When a t-HfO<sub>2</sub> (100) slab in vacuum (P42/nmc, 8 cation layers) (Miller indices refer to a 3.6 × 3.6 × 5.2 Å cell, 2 O per 37 Å² cell on each surface replaced by 2 F each) is calculated with one-shot HSE06 on r2SCAN+rVV10 orbitals and geometries (remark: not checked against measurements; it may have no barrier to the lower form; rough, as the bare film leaves this phase; only metastable), the energy change from the bare film (per O replaced by 2 F, taking up HF and giving off H2O, negative if favorable) is -1.857 eV.
We ran r2SCAN+rVV10 on a free-standing (011) slab of polar orthorhombic (Pca21) Hf<sub>0.5</sub>Zr<sub>0.5</sub>O<sub>2</sub> with 8 cation layers (polarization along the c axis, alternating Hf/Zr layers, coverage of 3 HF per 37 Å² on each surface) (remark: not checked against measurements; includes the effect of the field from its faces' net charge; rough, as the bare film leaves this phase) and found that its energy change from the bare film (per HF taken up, negative if favorable) is -1.839 eV.
When a free-standing cubic (P-43m) ZrO<sub>2</sub>(111) slab with 5 cation layers (4 H<sub>2</sub>O adsorbed on each surface per 45 Å² cell) is calculated with r2SCAN+rVV10 (remark: this method missed its lab check; the film left that phase as it relaxed, and what it became depends on the search; the bare film was held to its symmetry), the energy change from the bare film (per H2O taken up, negative if favorable) is -1.228 eV.